Computed values

HSE06 gives an Al atom (bonded to 3 O at 1.86 to 1.89 Å and 1 Zr at 3.15 Å; 1.7 Å from the defect's centre; 1.6 Å into the amorphous Al2O3 from the interface) at an O vacancy (charge 0; 0.1 Å into the amorphous Al2O3 from the interface) in a stack of amorphous Al₂O₃ capped with amorphous ZrO₂ (remark: one small model of the interface) an IAO atomic charge of aluminum in the electronic ground state of 0.70 e.